When the 193Ir Mössbauer spectrum of Eu2Ir2GeC (Immm) is calculated with DFT (r2SCAN), the Ir quadrupole splitting is -7.43 mm/s, the EFG V_zz (Ir) is -45.2 ×10²¹ V/m² and the η_Q(Ir) is 0.64.
When the 197Au Mössbauer spectrum of Sr2FeAuO6 (C2/m) is calculated with DFT (r2SCAN), the Au quadrupole splitting is -0.16 mm/s, the EFG V_zz (Au) is -1.40 ×10²¹ V/m² and the η_Q(Au) is 0.57.
When the 197Au Mössbauer parameters of tetragonal Au1 In6 Sr1 (No. 123) is calculated with DFT (r2SCAN), the Au quadrupole splitting is 0.44 mm/s, the EFG V_zz (Au) is 4.13 ×10²¹ V/m² and the η_Q(Au) is 0.00.
We ran DFT (r2SCAN) on the 197Au Mössbauer parameters of tetragonal Au1 Cu2 Ge1 Se4 (No. 121) and found that its Au quadrupole splitting is 0.80 mm/s, its EFG V_zz (Au) is 7.56 ×10²¹ V/m² and its η_Q(Au) is 0.00.